Computed values

Ca2Ni9O13 (space group Cm) by DFT-r2SCAN => computed band gap 0.00 eV
Gd2SnO4 (space group P2_1/c, no. 14) by r²SCAN+rVV10 => net moment 0.00 μB/atom
Ag2MnSe3S (space group P2_1/c, no. 14) by r²SCAN+rVV10 => energy of formation -0.34 eV/atom
BiSc3O6 (space group Pc) by r²SCAN+rVV10 => net moment 0.00 μB/atom
LaFeSiH (space group P4/mmm, no. 123) by PBEsol+DMFT at 600 K with a fixed double counting, paramagnetic => paramagnet's gap by DMFT 0.0 eV, mass enhancement by DMFT 1.90, electronic heat capacity coefficient γ by DMFT, per formula unit 18.4 mJ/(mol K²), largest instantaneous local moment along one axis by DMFT 1.98 μB, paramagnet's largest lasting local moment along one axis by DMFT 0.90 μB; vs lab value: LaFeSiH (ZrCuSiAs type, P4/nmm): band gap 0 eV (a metal, no gap)
Sr2YCrO5 (space group P4/nmm) by r²SCAN+U => density 5.16 g/cm³
CaPdO2 (space group Cmcm, no. 63) by DFT-r2SCAN => energy of formation -1.88 eV/atom
LiNbO3-type zinc tin trioxide by DFT-HSE06 => net moment 0.00 μB/atom
Ba3SrCa4Si4 (space group Pm) by DFT-HSE06 => computed band gap 0.69 eV
Rb2PbCl6 (rubidium hexachloroplumbate(IV)) (space group Fm-3m, no. 225) by HSEsol => energy of formation -1.42 eV/atom; vs lab value: formation enthalpy -1293 kJ/mol (single crystal, 298 K)
Sr5PtC2S2 (space group Cm, no. 8) by DFT-r2SCAN => energy of formation -1.18 eV/atom
BiSb (bismuth antimonide) (space group Pmma, no. 51) by r²SCAN+D4 => net moment 0.00 μB/atom